Simulation summary

HfMoGe$_{4}$ [C2/m] (on the lattice of NbMoGe4) was studied in DFT (LDA), where its density of states within about 0.2 eV of the Fermi level equals 0.311 states/eV per atom.

ordered Hf$_{0.5}$Ti$_{1.5}$Zn [P4mm] (on the lattice of HfTi3Cu2) was studied in DFT-PBEsol, where its density of states within about 0.2 eV of the Fermi level equals 0.973 states/eV per atom, its Drude plasma energy (mean over directions) equals 3.788 eV, its Drude plasma energy (in the basal plane) equals 4.125 eV, its Drude plasma energy (along c) equals 3.004 eV, its resistivity times mean free path, ρλ (mean over directions) equals 10.83 10⁻¹⁶ Ω m² and its resistivity times mean free path, ρλ (in the basal plane) equals 9.152 10⁻¹⁶ Ω m².

Fe$_{2}$Ni$_{2}$Ga [R-3m] (on the lattice of Fe2Ni2Al) was studied in DFT-r2SCAN, where its density of states within about 0.2 eV of the Fermi level equals 0.784 states/eV per atom, its spin polarisation near the Fermi level equals -60.66 % and its largest spin moment on one atom equals 2.874 μB.

Within DFT-PBEsol, TaW$_{3}$Ru$_{2}$ [Cmm2] is found to have a density of states within about 0.2 eV of the Fermi level of 0.924 states/eV per atom, a Drude plasma energy (mean over directions) of 5.274 eV and a resistivity times mean free path, ρλ (mean over directions) of 8.783 10⁻¹⁶ Ω m².

Within WC, Sr$_{2}$SnPbSi [Pm] (+2.4% biaxial strain in the (010) plane) is found to have a density of states within about 0.2 eV of the Fermi level of 0.513 states/eV per atom.

InMnVBr6 [P312] was studied in optB86b-vdW, where its density of states within about 0.2 eV of the Fermi level equals 0.581 states/eV per atom, its spin polarisation near the Fermi level equals 97.48 % and its largest spin moment on one atom equals 4.306 μB.

Within DFT-PBEsol, VSiGe [P3$_{2}$12] is found to have a density of states within about 0.2 eV of the Fermi level of 0.591 states/eV per atom.

Within MS2, HfTiAgCu [P4mm] is found to have a density of states within about 0.2 eV of the Fermi level of 0.577 states/eV per atom and a mean Fermi velocity of 3.970 10⁵ m/s.